DFT results

[hybrid DFT (HSE06)] YNiAuZn (R3m), on the lattice of YNiCuZn: density of states N(E) averaged over approximately E_F ± 0.2 eV = 0.424 states/eV per atom, ⟨v_F⟩ = 6.658 10⁵ m/s